Computed values

We ran HSE06 on an platinum atom replacing palladium at the interface between Pd(001) and the GaAs(001) substrate (incorporated dose: 1.56x10^14 at/cm2) (remark: a coarse k-mesh; this method puts another site lower; an idealized interface; the same calculation in r2SCAN failed its lab check on Si and Ge) and found that its shift of the electron barrier (doped less clean) is 0.03 eV.
We ran HSE06 on I-42d ZnSiAs2 (100) on top of P-4m2 InGaP2 (001) [zincblende (100)], lattice match 4 (remark: not checked against measurements) and found that its valence offset (film less substrate) is 0.24 eV and its conduction offset (film less substrate) is 0.14 eV.